Compound; Symmetry; System; Theory; Remark; Result
a-SiO2 functionalized with OH at 4.1 groups/nm²; -; "C atom (in a molecule with no bond to the surface; bonded to 3 H and C; 2.9 Å above the adsorbate-free surface's top heavy atom) of intact adsorbed (3-aminopropyl)triethoxysilane, areal coverage of 0.69 per square nanometer"; PBEsol ΔSCF on r2SCAN+rVV10 geometries; "not checked against measurements; one small patch, and a learned potential made the glass; the surface is metastable, as it has a lower form"; core-level C 1s binding-energy shift (relative to C bonded to 3 H and C in gaseous APTES) 0.80 eV
hydroxyl-terminated monoclinic ZrO2(-111) with 4.5 bridging OH/nm², loaded with 0.8 HCl/nm²; -; in-plane supercell area: 1.33 nm2; r2SCAN+rVV10; a rebuilt layer, which a real surface needn't reach; "pre-modification mean Bader charge of surface Zr that becomes bonded to 1 added Cl 2.67 e; mean Bader charge of surface Zr bonded to 1 added Cl, after modification 2.64 e; pre-modification average Zr–O back-bond distance (bonds that remain unbroken) at surface Zr sites that bind 1 added Cl 2.177 Å; mean Zr–O back-bond length after modification, intact back bonds of surface Zr bonded to 1 added Cl 2.154 Å"
Sn monomer on Nb(110); -; -; GGA-PBEsol; the same calculation in r2SCAN+rVV10 missed its lab check on barriers; minimum activation energy for surface diffusion by hopping 0.277 eV
As2Se3; C2/m; interstitial Au; r2SCAN+rVV10; -; "Bader charge on Au for defect charge state q = +1 -0.01 e; Bader charge on Au for defect charge state q = -1 -0.06 e"
rhodium silicide; Pnma; freestanding (010) thin film (t = 0.31 nm), conduction along [001] at 300 K, 2 atomic planes thick; PBEsol on rescaled r2SCAN geometries; "not checked against measurements; very sensitive to the Fermi level"; "ballistic conductance divided by width (G_b/W) 1.94 G₀/nm; ballistic conductance per unit area 0.489 ×10¹⁵ S/m²; Sharvin conductance per unit area relative to the bulk value 2.04; CRTA conductivity divided by the bulk value at identical τ 1.96"
rutile (titania); -; substitutional gold impurity at the titanium site, net spin moment of 1 μB for the 0 charge state and 0 μB for the -1, metastable (not ground-state) structure at 0 and -1; HSE06 hybrid DFT; "one charge is never the lowest (negative U); depends on the cell's size; the host also self-traps holes; a lower state was found; such barriers missed their lab check, and real ones can be far lower"; "classical barrier for hole capture at charge state -1 (configuration-coordinate diagram) 0.17 eV; ΔE_b for h⁺ capture (Marcus), initial charge state -1 0.17 eV"
the reaction Mo(C6H6)(CO)3* → Mo(C6H6)(CO)2* + CO* on Mo(110) precovered with 9.1 NH per nm²; -; 1.75 nm² cell; optB88-vdW//rev-vdW-DF2; "the same calculation in rev-vdW-DF2 missed its lab check on clean surfaces' barriers; the layer rearranges into a lower form than its reference; the barrier may be too high, as the path starts above the reactants' lowest state; counts from the reactant's rearranged layer; the top may be too high, as its layer is in a higher form than the reactant's"; activation barrier relative to the adsorbed reactant 1.20 eV
reaction Cu(hfac)2* → Cu(hfac)* + hfac* on Al-terminated θ-CuAl2(001) precovered with 1.6 CH3CH(CH2)CH3 per nm²; -; 1.83 nm² cell, hfac: hexafluoroacetylacetonate; harmonic transition-state theory on RPBE//rev-vdW-DF2; "the layer has a lower arrangement that the search missed; the saddle has no imaginary mode on a rigid slab; the surface itself rearranges; may be too fast, as any rise to the separated fragments isn't counted"; base-10 logarithm of the reaction probability per incident gas molecule at 300 °C, if not blocked by the layer 0.0
hexagonal La2O3; P-3m1; Sb on La's site, net spin 1 μB at charge +1 and 0 μB at charge 0; HSE06 hybrid DFT; "one charge is never the lowest (negative U); the host also self-traps holes; such energies were too low in their lab check"; "vertical PL energy, valence band hole captured by the defect at q = 0 0.69 eV; vertical hole photoionization energy of the defect in charge state +1 3.06 eV"
Hf0.5Zr0.5O2:(Sc,W) in the polar Pca2₁ phase, on 12.5% and 6.25% of cation sites respectively; -; fully relaxed Hf13Zr13Sc4W2O64 supercell, one special quasi-random structure; DFT-LDA; not checked against measurements; average high-frequency dielectric constant ε_∞ 5.49
free-standing (211) slab of antipolar orthorhombic (Pbca) HfO2 with 5 cation layers; -; planes indexed in a 10.0 × 5.2 × 5.0 Å lattice, strained by +1.5% along both in-plane axes, bare surfaces; r2SCAN+rVV10; "not checked against measurements; it may have no barrier to the lower form; only metastable"; "surface stress along the 7.36 Å cell edge (tensile positive) 3.48 N/m; surface stress τ transverse to the 7.36 Å unit-cell edge (τ > 0 tensile) 3.73 N/m; absolute in-plane shear surface stress parallel to the 7.36 Å cell edge 0.00 N/m"
Al(C2H5)F2* → AlF2* + C2H5* on Al/Ru-terminated RuAl(110); -; -; r2SCAN+rVV10//rev-vdW-DF2; "the same calculation in rev-vdW-DF2 missed its lab check; the slab's lower magnetic state isn't used"; "activation barrier relative to the adsorbed reactant 0.09 eV; energy of the activated complex relative to the reactant in the gas phase -2.10 eV"
volume diffusion of niobium in iridium; -; -; r2SCAN meta-GGA; this method missed its lab check; Nb_Ir–V_Ir pair migration barrier 2.81 eV
hafnium disilicide; Cmcm; freestanding nanowire (growth direction [001], diameter 1.3 nm), wire stoichiometry Hf10Si20, 30 atoms in the 1D unit cell, temperature 300 K, axial current flow; RPBE on rescaled r2SCAN geometries; not checked against measurements; "ballistic conductance G_b 6.13 G₀; ballistic conductance per unit area 0.349 ×10¹⁵ S/m²; Sharvin conductance per unit area relative to the bulk value 0.814; CRTA conductivity divided by the bulk value at identical τ 0.441"
clean Ta(110) surface; -; "N atom (in C4H12NSi; bonded to 2 C and Si, and to Ta of the surface) of reacted SiMe2(NMe2)2 (split into C4H12NSi (on Ta), C2H5N (on Ta) and H (on Ta)), areal coverage of 0.81 per square nanometer"; r2SCAN ΔSCF on r2SCAN+rVV10 geometries; "its lab check passed, but had no case like this; other products may be lower"; E_B(N 1s) (E_F = 0, calibrated to one experimental line) 399.08 eV
second TS in the aqueous Si-O bond-breaking reaction between HF and the SiF3-OSiH3 cluster model of SiO2; -; "6 further explicit waters, etchant at 1 mol/L, associative path; at this point: Si-O forms"; ωB97M-V/SMD//B3LYP-D4; -; "bond order (Wiberg) of the Si–O linkage to the departing fragment 0.67; q_IAO(central Si) 2.02 e; partial charge on the leaving oxygen from intrinsic atomic orbital analysis -1.03 e; Si-O WBO (bond being formed) 0.08"
gas-phase dissociative electron attachment e⁻ + Nb(SiMe3)F4 → Nb(SiMe3)F3 + F⁻; -; -; PBE0-D3(BJ)//ωB97X-D3(BJ); not checked against measurements; 0 K thermochemical limit for the reaction 2.02 eV
reaction AlH(Cp)* → AlH* + (Cp)* on Al-terminated Ni2Al3(10-11); -; -; rev-vdW-DF2; this method missed its lab check; activation barrier relative to the adsorbed reactant 0.34 eV
amorphous indium gallium oxide with an atomic In:Ga ratio of 1:1; -; "H atom (neighbours Ga at 1.64 Å (which has 4 O), In at 2.09 Å (5 O); nearest O at 2.48 and 2.54 Å) at an O vacancy with one H 3.3 Å away (charge -1; as H on metal; the missing O was bonded to 1 In and 2 Ga; the metals nearest to the vacant site are In at 1.5 Å, Ga at 1.7 Å, Ga at 2.7 Å, Ga at 3.5 Å and In at 3.7 Å)"; LAK on r2SCAN geometries; "such values missed their lab check, which had only other elements; a learned potential made the glass; metals trap two of the electrons, and in HSE06 such forms are almost never as stable as charge +1"; "NQCC C_Q for ²H 0.071 MHz; quadrupolar asymmetry 0.17"
initially bare W(110), after adsorbing 4.7 I per nm²; -; reaction I(g) → I(surface), 0.85 nm² cell; RPBE//r2SCAN+rVV10; r2SCAN+rVV10 missed its lab check; average reaction energy from zero to this coverage -2.90 eV
Cl loss from SiCl4* to form SiCl3* and Cl* on the Si-terminated (112) facet of tetragonal-phase WSi2 already carrying 14.5 Si adatoms per nm²; -; periodic surface cell of 1.24 square nanometres; RPBE//rev-vdW-DF2; "the surface itself rearranges; the search may have missed a lower arrangement of the layer; the saddle is mainly another motion than the bond's breaking"; reverse activation barrier from the separately adsorbed products 2.16 eV
β-gallium(III) oxide; -; substitutional aluminum impurity at the gallium site adjacent to a vacancy on the oxygen sublattice, 6 O around the Ga site (mean 2.00 Å) and 3 Ga around the O site (mean 1.87 Å), M = 1 μ_B for charge +1, 0 μ_B for charge 0, charge +1 in its metastable form; HSE06 hybrid DFT; "one charge is never the lowest (negative U); the pair isn't bound at some charges; the host also self-traps holes; such energies were too low in their lab check"; "vertical PL energy, valence band hole captured by the defect at q = 0 0.76 eV; vertical hole photoionization energy of the defect in charge state +1 3.43 eV"
the reaction Al(N(CH3)2)Br2* → Al(N(CH3)2)Br* + Br* on Al-terminated D023-ZrAl3(110); -; -; harmonic transition-state theory on RPBE//rev-vdW-DF2; -; "base-10 logarithm of the forward reaction rate constant in s⁻¹ at 200 °C 12.1; base-10 logarithm of the forward reaction rate constant in s⁻¹ at 300 °C 12.2; base-10 logarithm of the forward reaction rate constant in s⁻¹ at 400 °C 12.2; log10 of the site-normalized backward rate constant in s⁻¹ at unit coverages, 300 °C 9.7; log₁₀ of the surface reaction probability per collision from the gas phase at 300 °C 0.0"
cubic yttria; Ia-3; hydrogen interstitial defect adjacent to an oxygen interstitial, charge +1, C1 symmetry, local vibrational mode: the 2nd highest of 4, a bend or wag of H across its bond to O; r2SCAN meta-GGA; the structure may be metastable in r2SCAN; "harmonic frequency shift on replacing the defect's hydrogen with deuterium -260.0 cm^-1; harmonic H/D frequency ratio with the defect's H replaced by D 1.368; harmonic wavenumber shift Δν for ¹⁸O-for-¹⁶O substitution at one oxygen atom 0.99 Å from the defect's hydrogen -1.2 cm^-1"